(V_N + H) near the interface of polar-oriented Al0.25Ga0.75N with overlying SiO2, in Al0.25Ga0.75N, 1.3 Å from the metal-polar Al0.25Ga0.75N(0001)/SiO2 interface (no. 1) by DFT-HSE06 (remark: one site in one model; its depth differs with its charge) → M_tot (spin) for charge state -1 1 Bohr magnetons, H–Al bond length, the shortest bond of the H atom, in charge state -1 1.539 angstrom, intrinsic atomic orbital (IAO) partial charge of H in charge state -1 -0.14 e, largest atomic Hirshfeld spin population, on Ga, charge state -1 0.43 Bohr magnetons
Si dangling bond (backed by two Si and one O) with added O near the interface of HfO2/SiO2 on Si(001), interface 1 (SiO2 on the upper Si(001) face), 0.6 Å into the Si by DFT-HSE06 (remark: one site in one model; the passivant also bonds to other atoms; the defect moves or rebonds away from this site) → M_tot (spin) for charge state +1 0.00 Bohr magnetons, O–Si bond length, the shortest bond of the O atom, in charge state +1 1.608 angstrom, intrinsic atomic orbital (IAO) partial charge of O in charge state +1 -0.88 e
one O2 molecule on free-standing monolayer 1H-MoS2 with one Mo vacancy, in the physisorbed state by RPBE-D3(0) on r2SCAN+rVV10 geometries (remark: the molecule can also react with the sheet) → net spin magnetisation 2 Bohr magnetons
an O vacancy with 2 N in place of 2 O beside it near the interface of amorphous HfO2 on amorphous In2O3, 2.0 Å into the amorphous HfO2 from interface 1 by DFT-HSE06 (remark: one site in one model; the defect moves or rebonds away from this site) → M_tot (spin) for charge state +6 0.00 Bohr magnetons
one C atom on unsupported pristine monolayer MoS2 in the 1H phase, position: landing site by HSE06-D3(BJ) on r2SCAN+rVV10 geometries → net spin magnetisation 2 Bohr magnetons, computed gap between the highest occupied and lowest unoccupied states at Γ for a sheet supercell of 81 atoms 1.60 eV
Si on Hf's site near the interface of monoclinic HfO2(001) on amorphous SiO2, depth 3.9 Å into m-HfO2 measured from interface 1, 7 O neighbours by DFT-HSE06 (remark: one site in one model) → M_tot (spin) for charge state +2 0.00 Bohr magnetons, Si–O bond length, the shortest bond of the Si atom, in charge state +2 1.685 angstrom, intrinsic atomic orbital (IAO) partial charge of Si in charge state +2 1.68 e
one P atom on suspended 1H-WSe2 monolayer with a closest-spaced top–bottom pair of Se vacancies, position: landing site by RPBE-D3(0) on r2SCAN+rVV10 geometries → net spin magnetisation 1 Bohr magnetons
N dangling bond (backed by two Si) with Se in place of the N near the interface of SiO2 on Si3N4, at a depth of 4.4 Å in amorphous Si3N4 from interface 1 by DFT-HSE06 (remark: one site in one model) → M_tot (spin) for charge state +1 1 Bohr magnetons, Se–Si bond length, the shortest bond of the Se atom, in charge state +1 2.247 angstrom, intrinsic atomic orbital (IAO) partial charge of Se in charge state +1 -0.21 e, largest atomic Hirshfeld spin population, on Se, charge state +1 0.69 Bohr magnetons
interstitial H close to the a-SiO2/(010)-oriented β-Ga2O3 interface, 5.3 Å into the β-Ga2O3 from interface 2, bonded to 1 O at charge +1, bonded to 1 O at charge -1 by DFT-HSE06 (remark: one site in one model) → M_tot (spin) for charge state +1 0.00 Bohr magnetons, H–O bond length, the shortest bond of the H atom, in charge state +1 0.967 angstrom, intrinsic atomic orbital (IAO) partial charge of H in charge state +1 0.39 e
an As dangling bond (backed by one As, one Ga and one In) with S in place of the As near the interface of Al2O3 on As-terminated In0.5Ga0.5As(001), 1.3 Å into the In0.5Ga0.5As from interface 2, the lower As-terminated (001) face of In0.5Ga0.5As against Al2O3 by DFT-HSE06 (remark: one site in one model) → M_tot (spin) for charge state 0 0.00 Bohr magnetons, S–As bond length, the shortest bond of the S atom, in charge state 0 2.326 angstrom, intrinsic atomic orbital (IAO) partial charge of S in charge state 0 -0.21 e
(V_N + F) near the interface of polar-oriented Al0.25Ga0.75N with overlying Si3N4, interface 1, a-Si3N4 on the metal face of Al0.25Ga0.75N(0001), 1.2 Å into the Si3N4 by DFT-HSE06 (remark: one site in one model) → M_tot (spin) for charge state 0 0.00 Bohr magnetons, F–Si bond length, the shortest bond of the F atom, in charge state 0 1.667 angstrom, intrinsic atomic orbital (IAO) partial charge of F in charge state 0 -0.50 e
interstitial H near the interface of Al2SiO5 on GaN(0001), 2.4 Å into the GaN from interface 2, the N face, (000-1), of GaN against Al2SiO5, bonded to 1 Ga + 1 N at charge +1, bonded to 2 Ga at charge -1 by DFT-HSE06 (remark: one site in one model) → M_tot (spin) for charge state 0 1 Bohr magnetons, intrinsic atomic orbital (IAO) partial charge of H in charge state 0 0.06 e, largest atomic Hirshfeld spin population, on H, charge state 0 0.34 Bohr magnetons
O vacancy with added NH near the a-Al2O3/a-InGaZnO4 interface, at a depth of 6.4 Å in amorphous InGaZnO4 from interface 1 by DFT-HSE06 (remark: one site in one model; the passivant doesn't stay bonded at the defect; its depth differs with its charge) → M_tot (spin) for charge state +5 1 Bohr magnetons, largest atomic Hirshfeld spin population, on N, charge state +5 0.46 Bohr magnetons
interstitial fluorine near the interface between Si4O5N2 and Si(001), 0.6 Å from interface 2 in a-Si4O5N2, bonded to 1 Si for q = +1 and to 1 Si for q = -1 by DFT-HSE06 (remark: one site in one model; the defect moves or rebonds away from this site) → M_tot (spin) for charge state -1 0.00 Bohr magnetons, F–Si bond length, the shortest bond of the F atom, in charge state -1 1.662 angstrom, intrinsic atomic orbital (IAO) partial charge of F in charge state -1 -0.57 e
interstitial hydrogen near the interface between SiO2 and Si(001), 0.5 Å deep in the Si from interface 1, bonds to 1 O at charge +1 vs. 1 Si at charge -1 by DFT-HSE06 (remark: one site in one model; its depth differs with its charge) → M_tot (spin) for charge state +1 0.00 Bohr magnetons, H–O bond length, the shortest bond of the H atom, in charge state +1 0.972 angstrom, intrinsic atomic orbital (IAO) partial charge of H in charge state +1 0.45 e
near-interface C interstitial in nitrided SiO2/4H-SiC on the polar faces, 5.6 Å into the amorphous SiO2 from interface 2, the C face, (000-1), of 4H-SiC against nitrided SiO2, bonded to 2 O + 1 Si at charge +2, bonded to 1 O + 2 Si at charge -2 by DFT-HSE06 (remark: one site in one model) → M_tot (spin) for charge state +2 0.00 Bohr magnetons, C–O bond length, the shortest bond of the C atom, in charge state +2 1.253 angstrom, intrinsic atomic orbital (IAO) partial charge of C in charge state +2 0.37 e
N on Si's site near the interface of pseudomorphic Si0.75Ge0.25 on Si(001), 7.9 Å into Si0.75Ge0.25 from interface no. 1, site having 1 Ge and 3 Si atoms as bonding partners by DFT-HSE06 (remark: one site in one model) → M_tot (spin) for charge state 0 1 Bohr magnetons, N–Si bond length, the shortest bond of the N atom, in charge state 0 1.837 angstrom, intrinsic atomic orbital (IAO) partial charge of N in charge state 0 -0.95 e, largest atomic Hirshfeld spin population, on Ge, charge state 0 0.44 Bohr magnetons
Mo on Al's site near the interface of amorphous Al2O3 on monolayer MoS2, 2.9 Å into the amorphous Al2O3 from interface 1, at a site bonded to 4 O by HSE06+D3(BJ) (remark: one site in one model) → M_tot (spin) for charge state +2 1 Bohr magnetons, Mo–O bond length, the shortest bond of the Mo atom, in charge state +2 1.767 angstrom, intrinsic atomic orbital (IAO) partial charge of Mo in charge state +2 1.85 e, largest atomic Hirshfeld spin population, on Mo, charge state +2 0.81 Bohr magnetons
V_N+F near the h-BN/1L-WSe2 interface, 1.9 Å into the h-BN from interface 1 by HSE06+D3(BJ) (remark: one site in one model; its depth differs with its charge) → M_tot (spin) for charge state 0 0.00 Bohr magnetons, F–B bond length, the shortest bond of the F atom, in charge state 0 1.347 angstrom, intrinsic atomic orbital (IAO) partial charge of F in charge state 0 -0.35 e
an N vacancy with added H near the interface of Al2O3 on Al0.25Ga0.75N(0001), 1.5 Å into the Al0.25Ga0.75N from interface 1, the Ga face, (0001), of Al0.25Ga0.75N against Al2O3 by DFT-HSE06 (remark: one site in one model; its depth differs with its charge) → M_tot (spin) for charge state -2 0.00 Bohr magnetons, H–Ga bond length, the shortest bond of the H atom, in charge state -2 1.692 angstrom, intrinsic atomic orbital (IAO) partial charge of H in charge state -2 -0.22 e
In vacancy near the pseudomorphic In0.5Ga0.5As/InP(001) interface, 3.7 Å from interface 1 on the InP side, site with 4 P neighbors by DFT-HSE06 (remark: one site in one model) → M_tot (spin) for charge state -3 0.00 Bohr magnetons, shortest P···P separation across the vacancy, charge state -3 3.66 angstrom
silicon vacancy near the interface of SiO2 with the (001) surface of relaxed Si0.75Ge0.25, 3.8 Å into Si0.75Ge0.25 from interface no. 1, site having 1 Ge and 3 Si atoms as bonding partners by DFT-HSE06 (remark: one site in one model; the defect moves or rebonds away from this site) → M_tot (spin) for charge state -1 1 Bohr magnetons, shortest Si-Ge distance across the vacancy in charge state -1 2.44 angstrom, largest atomic Hirshfeld spin population, on Si, charge state -1 0.18 Bohr magnetons
vacant O site near the interface of orthorhombic-phase Hf0.5Zr0.5O2(100) on amorphous Al2O3, 2.1 Å into orthorhombic Hf0.5Zr0.5O2 from interface 1, site bonded to 2 Hf + 1 Zr by DFT-HSE06 (remark: one site in one model) → M_tot (spin) for charge state -2 0.00 Bohr magnetons, shortest Zr-Hf distance across the vacancy in charge state -2 3.26 angstrom
N_O + H near the interface of amorphous HfO2 on amorphous In3GaZn2O8, at a depth of 2.6 Å in amorphous In3GaZn2O8 from interface 1 by DFT-HSE06 (remark: one site in one model; the passivant doesn't stay bonded at the defect) → M_tot (spin) for charge state +4 0.00 Bohr magnetons
O vacancy with added NH near the a-SiO2/a-InGaZnO4 interface, at a depth of 0.7 Å in amorphous InGaZnO4 from interface 2 by DFT-HSE06 (remark: one site in one model) → M_tot (spin) for charge state +2 0.00 Bohr magnetons
Hf substituting for Al near the a-HfO2/a-Al2O3 interface, 0.4 Å from interface 1 in a-Al2O3, coordinated by 5 O by DFT-HSE06 (remark: one site in one model) → M_tot (spin) for charge state +1 0.00 Bohr magnetons, Hf–O bond length, the shortest bond of the Hf atom, in charge state +1 2.004 angstrom, intrinsic atomic orbital (IAO) partial charge of Hf in charge state +1 1.55 e
V_O near the a-La2O3/a-SiO2 interface, 2.4 Å from interface 1 in a-La2O3, coordinated by 3 La by DFT-HSE06 (remark: one site in one model) → M_tot (spin) for charge state -1 1 Bohr magnetons, shortest La···La separation across the vacancy, charge state -1 3.90 angstrom, largest atomic Hirshfeld spin population, on La, charge state -1 0.18 Bohr magnetons
an N vacancy with added 2 F near the interface of Si3N4 on the polar faces of GaN, 1.4 Å into the GaN from interface 1, the Ga face, (0001), of GaN against Si3N4 by DFT-HSE06 (remark: one site in one model; the defect moves or rebonds away from this site) → M_tot (spin) for charge state 0 1 Bohr magnetons, largest atomic Hirshfeld spin population, on Ga, charge state 0 0.34 Bohr magnetons
V_As defect in the interface region of HfO2 on GaAs(110), 0.9 Å into the GaAs from interface 1, the upper (110) face of GaAs against HfO2, site bonded to 3 Ga + 1 Hf by DFT-HSE06 (remark: one site in one model) → M_tot (spin) for charge state +2 1 Bohr magnetons, shortest Ga-Hf distance across the vacancy in charge state +2 3.20 angstrom, largest atomic Hirshfeld spin population, on Ga, charge state +2 0.44 Bohr magnetons
(V_O + H) near the interface of polar-oriented GaN with overlying SiO2, Ga-face (0001) GaN/a-SiO2 interface 1, 2.5 Å into the SiO2 by DFT-HSE06 (remark: one site in one model; the passivant doesn't stay bonded at the defect) → M_tot (spin) for charge state +2 1 Bohr magnetons, H–O bond length, the shortest bond of the H atom, in charge state +2 1.007 angstrom, intrinsic atomic orbital (IAO) partial charge of H in charge state +2 0.39 e, largest atomic Hirshfeld spin population, on Si, charge state +2 0.34 Bohr magnetons
Fe substituting for Ga near the a-Al2O3/a-InGa3Zn2O8 interface, 0.4 Å from interface 1 in a-InGa3Zn2O8, coordinated by 4 O by DFT-HSE06 (remark: one site in one model) → M_tot (spin) for charge state -1 4 Bohr magnetons, Fe–O bond length, the shortest bond of the Fe atom, in charge state -1 1.991 angstrom, intrinsic atomic orbital (IAO) partial charge of Fe in charge state -1 1.37 e, largest atomic Hirshfeld spin population, on Fe, charge state -1 3.67 Bohr magnetons
interstitial O near the interface of HfO2 on GaN(0001), 1.0 Å into the amorphous HfO2 from interface 1, the Ga face, (0001), of GaN against HfO2, bonded to 2 Ga + 1 N at charge +2, bonded to 1 Ga + 2 Hf at charge -2 by DFT-HSE06 (remark: one site in one model; its depth differs with its charge) → M_tot (spin) for charge state +2 2 Bohr magnetons, O–N bond length, the shortest bond of the O atom, in charge state +2 1.239 angstrom, intrinsic atomic orbital (IAO) partial charge of O in charge state +2 -0.19 e, largest atomic Hirshfeld spin population, on N, charge state +2 1.01 Bohr magnetons